Simulation summary

compound; symmetry; system; theory; remark; result
ordered Ga0.5Al0.5N(11-20) surface; P3m1, #156; film 4.7 angstroms in thickness; HSE06@PBE; -; theoretical lowest direct band-gap energy E_dir 2.883 eV
HfCo4Al8; C2/m, #12; Vac_Co×, pure-element reservoirs, 26-atom supercell; PBEsol; -; formation energy 1.9 eV
Hf5CN4; R-3m; neutral Hf vacancy (site 3 of 3), 30-atom cell, from the pure elements; PBE; -; formation energy 4.6 eV
Ti3TaSi8; Cm, #8; Vac_Si× (site 1 of 6), 24 atoms/cell; r2SCAN; -; electronic DOS in a window of about ±0.4 eV centered on the Fermi energy 0.268 states/eV per atom
ordered Sr0.5Ca0.5F2(101) surface; P4/mmm, #123; film 12.9 angstroms in thickness; PBE+D3(BJ); -; CBM depth below vacuum 1.2 eV
TiBiRu2O6; R3; -; HSEsol; -; highest spin moment of any atom 0.725 μB
PtNiSi2; Pmn21, #31; In_Si (site 2 of 2), 6.25% In-doped; PBEsol; -; "unit cell dimension a 3.494 Å; lattice parameter b 5.389 Å; unit cell dimension c 5.827 Å; mean distance between the dopant and its 8 nearest neighbours 2.664 Å; volume change per atom 1.986 %"
ordered Mg0.5Cd0.5S; P3m1, #156; Te_S (next to 1 Cd and 3 Mg), on 1 of 18 sublattice sites; PBEsol; -; substitution energy E_sub 1.2 eV
CdZnSeTe; R3m; In substituting for Zn, 1 in 7; r2SCAN; doubtful; substitution energy E_sub 1.1 eV
AlCu2InO4; P-3m1, #164; Vac_Cu×, 32 atoms/cell; PBE; -; highest spin moment of any atom 0.133 μB
Sn2SiGe3; Cm; (010) surface, 8.5 Å film, hydrogen-capped; PBE; -; theoretical lowest direct band-gap energy E_dir 1.154 eV
BiSb3SeTe5; Cm, #8; -; PBE; -; minimum atomic pair distance r_min 2.826 Å
C15 HfZn2; Fd-3m; neutral Zn vacancy, 24-atom cell, Zn-rich; PBEsol; -; formation energy 1.8 eV
Y3In2Al3N8; Cm, #8; -; PET-OMAD-S (machine-learned potential); -; formation energy from the elements -1.0 eV per atom
ordered Ge0.25Si0.75(100) surface; Pmn21, #31; 3.9 Å film with H-terminated surfaces; HSE06@PBE; -; ionization potential 5.4 eV
HfNiSi; -; (110)-oriented slab, thickness: approx. 10 Å, indexing: ordered cell, substitution: Sc for outermost Hf; PBE; -; work function φ 3.7 eV